First-principles data

1. BeSiAs2 (P-4m2), anion: As: DFT (r2SCAN) hydrolysis reaction energy ΔE for AsH3 generation -2.15 eV per H₂O